HSE06 run on AgGa₂Ti₂Zn [P6̄m2], P = 12 GPa (remark: without LO-TO splitting) finished: ω_max(Γ) = 285 cm-1
MACE-MPA-0 (machine-learned potential) run on CaScCu2Si2 [P-3m1] (remark: without LO-TO splitting) finished: ω_max(Γ) = 280 cm-1
PBEsol run on AsIn₅P₄ [I4̄m2] (remark: without LO-TO splitting) finished: ω_max(Γ) = 324 cm-1
r2SCAN run on FeB-type HfSi, (100)-plane biaxial strain: +1.5%, cell clamped out of plane (remark: without LO-TO splitting) finished: ω_max(Γ) = 384 cm-1